| formula | theory | remark | result |
|---|---|---|---|
| Pd(110) [Fm-3m] on top of Sr<sub>2</sub>Ta<sub>2</sub>O<sub>7</sub>(010) [Cmcm] | r2SCAN+rVV10 | this method failed a lab check: work of separation | work of separation 1.35 J/m² |
| Nd<sub>2</sub>O<sub>2</sub>Se(01-11) [P-3m1] on top of InSb(110) [F-43m] | r2SCAN+rVV10 | - | work of separation 0.320 J/m²; shortest distance across 2.29 Å; interface dipole -0.830 eV |
| P4132 Mo3Al2C(100) on Fm-3m Cu(100) | r2SCAN+rVV10 | - | work of separation 3.45 J/m²; shortest distance across 2.00 Å; contact potential -0.360 eV |
| Bi<sub>2</sub>Al<sub>4</sub>O<sub>9</sub>(010) [Pbam] on top of CaF<sub>2</sub>(110) [Fm-3m] | r2SCAN+rVV10 | - | work of separation 0.515 J/m²; shortest distance across 2.45 Å; interface dipole -0.306 eV |
| Pnma LaBO3(101) on I-43d Bi4Si3O12(100) | r2SCAN+rVV10 | - | work of separation 0.840 J/m²; shortest distance across 2.18 Å; interface dipole -1.04 eV |
| NaCl(100) [Fm-3m] on top of K<sub>2</sub>HgO<sub>2</sub>(001) [I4/mmm] | r2SCAN+rVV10 | - | work of separation 0.358 J/m²; shortest distance across 2.98 Å; interface dipole 2.08 eV |
| TaO<sub>2</sub>(101) [P4<sub>2</sub>/mnm] on top of CaP(10-10) [P-62m], coincidence cell 2 | r2SCAN+rVV10 | this method failed a lab check: work of separation | work of separation 1.78 J/m² |
| C2 Ni5Ge3(100) on Fm-3m Mg2Ge(110) | r2SCAN+rVV10 | this method failed a lab check: work of separation | work of separation 2.29 J/m² |
| YAlO<sub>3</sub>(001) [Pnma] on top of BaSnO<sub>3</sub>(110) [Pm-3m], coincidence cell 2 | r2SCAN+rVV10 | - | work of separation 2.03 J/m²; shortest distance across 1.83 Å; interface dipole 0.719 eV |
| SnTe(100) [Fm-3m] on top of As<sub>2</sub>Te<sub>3</sub>(201) [C2/m] | r2SCAN+rVV10 | - | work of separation 0.323 J/m²; shortest distance across 3.11 Å; interface dipole -0.169 eV |
| LaSn<sub>3</sub>(100) [Pm-3m] on top of SrO(100) [Fm-3m] | r2SCAN+rVV10 | this method failed a lab check: work of separation | work of separation 0.651 J/m² |
| Pd(111) [Fm-3m] on top of SnO<sub>2</sub>(101) [P4<sub>2</sub>/mnm], coincidence cell 2 | r2SCAN+rVV10 | this method failed a lab check: work of separation | work of separation 2.06 J/m² |
| Al(110) [Fm-3m] on top of NiAl(110) [Pm-3m] | r2SCAN+rVV10 | - | work of separation 2.98 J/m²; shortest distance across 2.44 Å; contact potential -0.645 eV |
| Ag(111) on SrO(001) (rock salt structure) | r2SCAN+rVV10 | this method failed a lab check: a work of adhesion's change between two substrates | work of separation 0.730 J/m²; work of adhesion (at most twice the metal's surface energy) 0.728 J/m²; contact angle 114 degrees |
| PdCoO<sub>2</sub>(01-15) [R-3m] on top of Ta(110) [Im-3m] | r2SCAN+rVV10 | - | work of separation 4.67 J/m²; shortest distance across 1.99 Å; contact potential 0.740 eV |
| BaO(100) [Fm-3m] on top of ZnTe(110) [F-43m], coincidence cell 2 | r2SCAN+rVV10 | - | work of separation 0.370 J/m²; shortest distance across 1.84 Å; interface dipole -1.25 eV |
| MgO(100) [Fm-3m] on top of PrN(100) [Fm-3m] | r2SCAN+rVV10 | - | work of separation 0.556 J/m²; shortest distance across 2.57 Å; interface dipole -0.204 eV |
| NiSb<sub>2</sub>(010) [Pnnm] on top of 4H SiC(11-20) | r2SCAN+rVV10 | this method failed a lab check: work of separation | work of separation 1.73 J/m² |
| Ti(0001) [P6<sub>3</sub>/mmc] on top of TaBO<sub>4</sub>(110) [I4<sub>1</sub>/amd] | r2SCAN+rVV10 | this method failed a lab check: work of separation | work of separation 3.34 J/m² |
| Ti<sub>2</sub>AlN(0001) [P6<sub>3</sub>/mmc] on top of Ti<sub>2</sub>InN(0001) [P6<sub>3</sub>/mmc], coincidence cell 2 | r2SCAN+rVV10 | - | work of separation 5.12 J/m²; shortest distance across 3.00 Å; contact potential 0.0495 eV |
| Ho(10-10) [P6<sub>3</sub>/mmc] on top of Al<sub>5</sub>C<sub>3</sub>N(0001) [P6<sub>3</sub>/mmc] | r2SCAN+rVV10 | this method failed a lab check: work of separation | work of separation 1.44 J/m² |
| ZrO<sub>2</sub>(111) [Fm-3m] on top of SrZn<sub>2</sub>P<sub>2</sub>(0001) [P-3m1] | r2SCAN+rVV10 | - | work of separation 0.468 J/m²; shortest distance across 2.13 Å; interface dipole -0.709 eV |
| BaTiO<sub>3</sub>(100) [P4mm] on top of LiF(100) [Fm-3m] | r2SCAN+rVV10 | - | work of separation 1.32 J/m²; shortest distance across 2.10 Å |
| LaS(100) [Fm-3m] on top of CuAlO<sub>2</sub>(10-10) [P6<sub>3</sub>/mmc] | r2SCAN+rVV10 | this method failed a lab check: work of separation | work of separation 1.18 J/m² |
| Sr<sub>4</sub>P<sub>2</sub>O(101) [I4/mmm] on top of SnO<sub>2</sub>(100) [P4<sub>2</sub>/mnm], coincidence cell 2 | r2SCAN+rVV10 | - | work of separation 1.19 J/m²; shortest distance across 2.43 Å; interface dipole -3.45 eV |
| Ca<sub>4</sub>P<sub>2</sub>O(110) [I4/mmm] on top of BaSnO<sub>3</sub>(110) [Pm-3m], coincidence cell 2 | r2SCAN+rVV10 | - | work of separation 1.10 J/m²; shortest distance across 2.27 Å; interface dipole -1.83 eV |
| P21/c La2SiO5(100) on Fm-3m MgS(100) | r2SCAN+rVV10 | - | work of separation 0.902 J/m²; shortest distance across 2.01 Å; interface dipole -1.62 eV |
| NaCl(100) [Fm-3m] on top of Bi<sub>2</sub>SiO<sub>5</sub>(100) [Cmc2<sub>1</sub>] | r2SCAN+rVV10 | - | work of separation 0.728 J/m²; shortest distance across 2.29 Å; interface dipole -1.13 eV |
| Au(111) [Fm-3m] on top of Ca<sub>2</sub>Sn(001) [Pnma] | r2SCAN+rVV10 | this method failed a lab check: work of separation | work of separation 1.89 J/m² |
| AuSn(0001) [P6<sub>3</sub>/mmc] on top of CaCrO<sub>4</sub>(100) [I4<sub>1</sub>/amd] | r2SCAN+rVV10 | this method failed a lab check: work of separation | work of separation 0.643 J/m² |
| Zn<sub>2</sub>V<sub>2</sub>O<sub>7</sub>(021) [C2/m] on top of La<sub>2</sub>Hf<sub>2</sub>O<sub>7</sub>(110) [Fd-3m] | r2SCAN+rVV10 | - | work of separation 0.822 J/m²; shortest distance across 1.88 Å; interface dipole 1.32 eV |
| Ga(001) [Cmce] on top of BaTiO<sub>3</sub>(010) [Amm2] | r2SCAN+rVV10 | this method failed a lab check: work of separation | work of separation 0.796 J/m² |